ωB97M-V//PBE0-D3(BJ) gives the gas-phase reaction Ru(C4H6)(CO)3 → Ru(C4H6)(CO)2 + CO (C4H6: butadiene) (remark: this method missed its lab check) a bond dissociation enthalpy at 298 K of 159.5 kJ mol⁻¹, a ΔG (298 K, 1 bar) of 111 kJ mol⁻¹, a ΔG (500 K, 1 bar) of 77 kJ mol⁻¹ and a ΔG (700 K, 1 bar) of 44 kJ mol⁻¹.
HSE06-D3(BJ)//r2SCAN+rVV10 predicts that the reaction Hf(NMe2)4 → HfC8H24N4(H)* (in which the surface's O-H bond parts, with what it took from the surface in brackets; Hf(NMe2)4 = tetrakis(dimethylamido)hafnium) at a full inhibitor layer of (diethylamino)trimethylsilane (bound by SiMe3(NEt2) + H* → SiC3H9* + C4H11N; 2.5 per nm²) on a-HfO2 with an OH site density of 6.7 sites/nm² (1.19 nm² of surface per supercell) (remark: not checked against measurements; one patch of a glass that a learned potential made) has a transition-state level, with the zero of energy at the separated reactants of -0.55 eV, an activation energy from the adsorbed state of 0.45 eV and an inhibitor-induced shift in transition-state energy (inhibited minus uninhibited surface, each at its best site) of 1.92 eV.
r2SCAN+rVV10 gives wurtzite AlN doped with 45.8% Sc on the cation sites (cell and ions relaxed to zero stress, one Al26Sc22N48 SQS cell, single ferroelectric domain) (remark: uncertain, as one strain is very soft; functionals disagree widely) a piezoelectric tensor component d33 of 73.4 pm/V.
LAK on r2SCAN geometries predicts that an In atom (bonded to 5 O; 3.46 Å from the defect) at an O vacancy (charge +2; the missing O was bonded to 2 Ga and 1 Zn; nearest metals Ga at 2.3 Å, Zn at 2.4 Å, Ga at 2.4 Å, Ga at 3.1 Å and In at 3.5 Å) in amorphous InGaZnO4 (remark: such values missed their lab check, which had only other elements; a learned potential made the glass) has an indium-115 quadrupolar coupling C_Q of 154 MHz.